Relaxed structures from a DFT study of Si on Hf's site next to a vacancy of O in HfZrO4 (Pc); polar orthorhombic phase, Hf and Zr in alternate (001) planes, at a 3-fold site of O

They can include metastable forms, forms that only their symmetry keeps from distorting, and reference structures, such as a clean host or a free molecule. Many lattices were held, and may come from another functional. Learned potentials proposed many of the starting structures, and made any amorphous part.

A supercell with the defect (15 Hf, 63 O, 1 Si and 16 Zr atoms, charge -1, net moment 1 μB), relaxed in r2SCAN:
95
Lattice="10.5309 0 -0.0159 -0.0154 5.0511 10.1562 5.2654 -10.1022 -0.008" pbc="T T T"
Hf 5.433 -8.927 -0.001
Hf 8.069 -6.21 0.006
Hf 13.379 -6.24 -0.017
Hf 5.442 -3.846 0.022
O 11.954 -5.235 1.224
O 9.326 -4.832 1.236
O 6.675 -0.156 1.202
O 4.053 0.205 1.222
O 6.705 -5.235 1.287
O 4.064 -4.88 1.271
O 1.414 -0.215 1.257
O 9.301 0.188 1.26
O 3.343 -2.202 1.749
O 5.939 -7.944 1.822
O 11.208 -7.94 1.828
O 13.829 -7.223 1.832
O 5.964 -2.885 1.847
O 11.208 -2.896 1.8
O 8.568 -2.173 1.793
O 8.618 -7.196 1.871
Zr 10.422 -6.174 2.424
Zr 5.101 -6.243 2.538
Zr 13.017 -3.836 2.516
Zr 10.358 -1.184 2.525
Zr 7.693 1.123 2.549
Zr 2.481 1.156 2.523
Zr 7.733 -3.865 2.574
Zr 5.108 -1.125 2.601
O 6.656 -0.363 3.707
O 3.703 0.02 3.68
O 6.471 -5.259 3.835
O 11.76 -5.248 3.781
O 9.148 -5.033 3.803
O 3.86 -4.839 3.822
O 1.164 -0.167 3.815
O 9.134 0.231 3.828
O 12.426 -2.854 4.333
O 9.77 -2.229 4.321
O 12.309 -7.852 4.433
O 15.052 -7.239 4.356
O 7.223 -2.949 4.44
O 4.555 -2.204 4.383
O 1.989 2.183 4.395
Hf 8.029 -6.216 5.146
Hf 13.376 -6.172 5.074
Hf 5.437 -3.868 5.09
Hf 10.706 -3.88 5.051
Hf 2.811 -1.139 5.084
Hf 8.025 -1.14 5.067
Hf 10.694 1.163 5.061
Si 5.482 2.056 5.162
O 6.662 -5.254 6.349
O 11.955 -5.211 6.308
O 14.584 -4.882 6.33
O 9.26 -4.777 6.326
O 11.882 -0.217 6.311
O 9.303 0.195 6.32
O 6.723 -0.276 6.418
O 3.917 0.167 6.379
O 5.925 2.176 6.815
O 5.927 -2.896 6.919
O 11.204 -2.892 6.875
O 3.33 -2.207 6.881
O 8.593 -2.155 6.937
O 0.679 2.159 6.891
O 8.568 2.875 6.876
O 3.269 2.933 6.953
Zr 5.09 -1.096 7.546
Zr 15.626 -6.255 7.613
Zr 10.328 -6.17 7.565
Zr 13.004 -3.852 7.611
Zr 7.703 -3.829 7.613
Zr 10.356 -1.186 7.601
Zr 2.478 1.141 7.587
Zr 7.712 1.135 7.585
O 6.472 -5.231 8.892
O 11.739 -5.234 8.856
O 14.371 -4.867 8.886
O 9.12 -4.837 8.867
O 6.468 -0.177 8.931
O 11.766 -0.189 8.867
O 3.863 0.206 8.919
O 9.111 0.195 8.878
O 12.428 -2.854 9.43
O 4.534 -2.192 9.448
O 1.89 2.199 9.448
O 7.147 2.2 9.408
O 4.54 2.869 9.408
O 9.788 2.865 9.436
O 7.181 -2.867 9.491
O 9.813 -2.153 9.487
Hf 10.687 -3.881 10.126
Hf 10.711 1.188 10.11
Hf 2.812 3.878 10.135
Hf 8.039 3.874 10.135

A supercell with the defect (15 Hf, 63 O, 1 Si and 16 Zr atoms, charge -1, net moment 1 μB), relaxed in HSE06:
95
Lattice="10.5309 0 -0.0159 -0.0154 5.0511 10.1562 5.2654 -10.1022 -0.008" pbc="T T T"
Hf 5.432 -8.921 0.005
Hf 8.068 -6.216 0.015
Hf 13.379 -6.245 -0.006
Hf 5.438 -3.84 0.03
Hf 8.053 -1.183 -0.012
O 11.964 -5.224 1.233
O 9.34 -4.843 1.238
O 6.689 -0.139 1.202
O 4.065 0.194 1.228
O 6.716 -5.221 1.292
O 4.075 -4.89 1.278
O 1.425 -0.201 1.261
O 9.314 0.176 1.267
O 3.352 -2.217 1.736
O 5.953 -7.925 1.807
O 11.219 -7.922 1.82
O 13.844 -7.238 1.816
O 5.974 -2.868 1.833
O 11.22 -2.878 1.785
O 8.578 -2.186 1.783
O 8.631 -7.21 1.86
Zr 10.42 -6.167 2.433
Zr 5.098 -6.243 2.546
Zr 13.012 -3.832 2.526
Zr 10.356 -1.186 2.535
Zr 2.476 1.156 2.531
Zr 7.727 -3.86 2.58
Zr 5.103 -1.128 2.611
Zr 7.692 1.126 2.554
O 6.649 -0.357 3.703
O 3.682 -0.001 3.676
O 6.454 -5.245 3.835
O 11.741 -5.225 3.783
O 9.127 -5.036 3.799
O 3.842 -4.85 3.825
O 1.146 -0.149 3.813
O 9.12 0.223 3.831
O 15.049 -7.244 4.342
O 12.416 -2.84 4.318
O 9.762 -2.235 4.307
O 7.251 -7.908 4.369
O 12.314 -7.836 4.41
O 7.21 -2.939 4.424
O 4.548 -2.215 4.367
Hf 8.024 -6.217 5.15
Hf 13.377 -6.174 5.088
Hf 5.434 -3.862 5.1
Hf 10.704 -3.869 5.062
Hf 2.809 -1.145 5.097
Hf 8.016 -1.14 5.072
Hf 10.687 1.167 5.069
Si 5.492 2.052 5.144
O 11.964 -5.199 6.314
O 14.597 -4.897 6.337
O 9.274 -4.793 6.332
O 11.885 -0.206 6.314
O 9.308 0.187 6.326
O 6.676 -5.243 6.354
O 6.733 -0.27 6.433
O 3.913 0.144 6.398
O 5.945 2.204 6.792
O 5.94 -2.883 6.906
O 11.214 -2.876 6.864
O 3.344 -2.232 6.866
O 8.604 -2.172 6.92
O 0.693 2.175 6.877
O 3.288 2.913 6.93
O 8.581 2.859 6.866
Zr 15.625 -6.26 7.62
Zr 10.326 -6.176 7.573
Zr 7.704 -3.828 7.619
Zr 12.999 -3.85 7.623
Zr 10.348 -1.186 7.607
Zr 5.088 -1.101 7.556
Zr 2.477 1.139 7.592
Zr 7.709 1.137 7.593
O 6.455 -5.218 8.892
O 11.718 -5.219 8.856
O 9.102 -4.851 8.869
O 14.353 -4.881 8.888
O 6.451 -0.162 8.933
O 11.749 -0.176 8.867
O 3.847 0.195 8.925
O 9.093 0.181 8.878
O 12.419 -2.843 9.416
O 4.525 -2.202 9.432
O 1.882 2.21 9.429
O 7.137 2.212 9.393
O 4.532 2.861 9.392
O 9.78 2.853 9.421
O 7.172 -2.855 9.473
O 9.802 -2.165 9.468
Hf 10.685 -3.875 10.137
Hf 10.713 1.194 10.117
Hf 2.809 3.872 10.144

A supercell with the defect (15 Hf, 63 O, 1 Si and 16 Zr atoms, charge -1, net moment 1 μB), relaxed in PBEsol:
95
Lattice="10.5309 0 -0.0159 -0.0154 5.0511 10.1562 5.2654 -10.1022 -0.008" pbc="T T T"
Hf 5.434 -8.926 -0.002
Hf 8.071 -6.209 0.007
Hf 13.38 -6.24 -0.018
Hf 5.443 -3.843 0.023
O 11.956 -5.233 1.233
O 9.326 -4.831 1.244
O 6.674 -0.155 1.209
O 4.054 0.204 1.229
O 6.704 -5.233 1.298
O 4.063 -4.88 1.277
O 1.414 -0.213 1.264
O 9.302 0.186 1.267
O 3.346 -2.206 1.746
O 5.944 -7.939 1.818
O 11.212 -7.938 1.825
O 13.835 -7.228 1.825
O 5.967 -2.88 1.845
O 11.213 -2.892 1.795
O 8.573 -2.176 1.792
O 8.622 -7.201 1.864
Zr 10.42 -6.173 2.427
Zr 5.097 -6.241 2.537
Zr 13.014 -3.839 2.516
Zr 10.356 -1.184 2.525
Zr 7.692 1.122 2.548
Zr 2.48 1.156 2.521
Zr 7.731 -3.865 2.575
Zr 5.106 -1.123 2.597
O 6.648 -0.359 3.712
O 3.708 0.028 3.685
O 6.465 -5.257 3.841
O 11.754 -5.25 3.787
O 9.142 -5.034 3.807
O 3.854 -4.842 3.824
O 1.166 -0.169 3.819
O 9.134 0.228 3.831
O 15.053 -7.238 4.348
O 12.425 -2.856 4.327
O 9.769 -2.228 4.316
O 12.317 -7.866 4.42
O 7.22 -2.947 4.434
O 4.551 -2.202 4.372
O 1.988 2.183 4.385
Hf 8.019 -6.214 5.146
Hf 13.37 -6.18 5.074
Hf 5.432 -3.866 5.089
Hf 10.705 -3.882 5.05
Hf 2.811 -1.139 5.081
Hf 8.027 -1.138 5.067
Hf 10.695 1.165 5.06
Si 5.478 1.992 5.163
O 11.951 -5.211 6.316
O 14.581 -4.882 6.337
O 9.259 -4.78 6.334
O 11.885 -0.213 6.319
O 9.306 0.195 6.328
O 6.66 -5.25 6.359
O 6.72 -0.266 6.423
O 3.924 0.173 6.38
O 5.942 2.193 6.82
O 5.931 -2.887 6.913
O 11.207 -2.887 6.87
O 3.337 -2.208 6.876
O 8.595 -2.155 6.933
O 0.689 2.168 6.885
O 3.283 2.923 6.938
O 8.577 2.869 6.873
Zr 5.088 -1.094 7.55
Zr 15.622 -6.252 7.611
Zr 10.327 -6.165 7.57
Zr 13.001 -3.852 7.608
Zr 7.699 -3.826 7.613
Zr 10.354 -1.184 7.601
Zr 2.476 1.142 7.587
Zr 7.711 1.136 7.59
O 6.47 -5.231 8.896
O 11.738 -5.233 8.861
O 14.369 -4.865 8.888
O 9.117 -4.835 8.871
O 6.467 -0.178 8.937
O 11.765 -0.189 8.871
O 3.862 0.207 8.921
O 9.111 0.195 8.883
O 12.428 -2.855 9.422
O 4.535 -2.19 9.439
O 1.891 2.198 9.438
O 7.149 2.197 9.406
O 4.539 2.872 9.401
O 9.788 2.866 9.429
O 7.18 -2.867 9.483
O 9.813 -2.151 9.478
Hf 10.688 -3.878 10.126
Hf 10.713 1.188 10.111
Hf 2.812 3.879 10.135
Hf 8.041 3.875 10.136

A supercell with the defect (15 Hf, 63 O, 1 Si and 16 Zr atoms, charge -1, net moment 1 μB), relaxed in RPBE:
95
Lattice="10.5309 0 -0.0159 -0.0154 5.0511 10.1562 5.2654 -10.1022 -0.008" pbc="T T T"
Hf 5.435 -8.931 -0.006
Hf 8.071 -6.21 -0.003
Hf 5.448 -3.847 0.016
O 11.943 -5.246 1.224
O 9.312 -4.822 1.239
O 6.658 -0.173 1.207
O 4.039 0.216 1.22
O 6.691 -5.249 1.284
O 4.051 -4.868 1.266
O 1.401 -0.23 1.256
O 9.284 0.2 1.26
O 5.93 -7.959 1.848
O 11.192 -7.956 1.848
O 11.198 -2.908 1.822
O 3.335 -2.188 1.774
O 8.561 -2.168 1.812
O 8.606 -7.188 1.897
O 13.814 -7.214 1.856
O 5.957 -2.898 1.868
Zr 10.419 -6.179 2.419
Zr 5.097 -6.243 2.529
Zr 13.015 -3.838 2.509
Zr 10.353 -1.182 2.517
Zr 2.486 1.149 2.515
Zr 7.681 1.122 2.55
Zr 7.732 -3.875 2.568
Zr 5.11 -1.118 2.591
O 6.649 -0.363 3.713
O 3.743 0.062 3.69
O 6.484 -5.281 3.826
O 11.767 -5.272 3.778
O 9.166 -5.029 3.802
O 3.869 -4.832 3.812
O 1.185 -0.189 3.809
O 9.141 0.243 3.821
O 9.79 -2.21 4.338
O 12.29 -7.879 4.449
O 15.062 -7.23 4.369
O 12.45 -2.876 4.352
O 4.574 -2.186 4.395
O 2.006 2.156 4.413
O 7.245 -2.969 4.452
Hf 10.708 -3.885 5.042
Hf 8.046 -6.23 5.14
Hf 13.364 -6.183 5.062
Hf 5.439 -3.876 5.078
Hf 2.823 -1.131 5.07
Hf 8.027 -1.141 5.062
Hf 10.703 1.162 5.054
Si 5.439 2.031 5.179
O 6.65 -5.272 6.343
O 11.944 -5.221 6.31
O 14.568 -4.867 6.327
O 9.248 -4.761 6.325
O 11.883 -0.228 6.311
O 9.297 0.204 6.319
O 6.705 -0.267 6.397
O 3.938 0.204 6.352
O 5.907 2.164 6.842
O 5.917 -2.903 6.933
O 11.194 -2.903 6.898
O 3.321 -2.176 6.906
O 0.67 2.146 6.913
O 8.556 2.883 6.893
O 8.579 -2.139 6.966
O 3.262 2.942 6.976
Zr 5.094 -1.089 7.533
Zr 15.621 -6.252 7.601
Zr 10.331 -6.161 7.556
Zr 7.698 -3.835 7.603
Zr 13.006 -3.85 7.6
Zr 10.357 -1.182 7.596
Zr 2.48 1.137 7.58
Zr 7.711 1.132 7.574
O 11.757 -5.249 8.85
O 6.485 -5.248 8.883
O 14.385 -4.851 8.877
O 9.132 -4.82 8.86
O 6.483 -0.195 8.918
O 11.782 -0.207 8.861
O 3.879 0.219 8.903
O 9.124 0.212 8.871
O 12.449 -2.877 9.446
O 7.168 2.178 9.42
O 4.56 2.889 9.425
O 7.201 -2.89 9.508
O 4.558 -2.171 9.465
O 9.836 -2.129 9.507
O 1.912 2.173 9.465
O 9.809 2.886 9.451
Hf 10.69 -3.882 10.116
Hf 13.366 -1.188 10.131
Hf 10.712 1.184 10.104
Hf 2.814 3.878 10.126
Hf 8.042 3.876 10.128
